KTaO3 in its perovskite form, (110) film at 0% biaxial strain, space group Pm-3m, pseudocubic axes a ≤ b, single domain at 0 K and fixed strain / DFT-LDA (remark: the same calculation in r2SCAN+rVV10 missed its lab check; the soft mode is very sensitive to the pseudopotentials) / ΔD/(ε_0 ΔE) normal to the film between E = ±1 MV/cm: 130 / induced out-of-plane polarisation at a field of 1 MV/cm: 11.39 μC/cm2 / electrostatic energy density stored at 1 MV/cm along the film normal: 5.10 J/cm³